First-principles data

AlH3(N(CH3)3) adsorbed on Al/Co-terminated CoAl(110) precovered with 14.3 Al per nm², 0.91 nm² cell by rev-vdW-DF2 → shortest Al-Al bond length at the adsorbate/surface interface 2.60 Å, smallest bond length between H of the adsorbate and Al of the surface 1.72 Å, d_Al–N of the adsorbed species 2.09 Å, largest C-N bond length inside the adsorbate 1.49 Å, largest Al-H bond length inside the adsorbate 1.85 Å
AlHCl/D0_23-ZrAl$_{3}$(110) (Al-terminated) by rev-vdW-DF2 → shortest Al-Al bond length at the adsorbate/surface interface 2.65 Å, smallest bond length between Al of the adsorbate and Zr of the surface 2.75 Å, smallest bond length between H of the adsorbate and Al of the surface 1.76 Å, d_Al–Cl of the adsorbed species 2.13 Å, d_Al–H of the adsorbed species 1.78 Å
Al(CH$_{3}$)$_{2}$Cl adsorbate on the aluminum-terminated (100) face of RuAl already covered by 14.9 additional aluminum atoms per square nanometer, 1.07 nm² cell by rev-vdW-DF2 (remark: the layer is metastable) → shortest Al-Al bond length at the adsorbate/surface interface 2.64 Å, smallest bond length between Cl of the adsorbate and Al of the surface 2.27 Å, d_Al–C of the adsorbed species 1.97 Å, d_Al–Cl of the adsorbed species 2.43 Å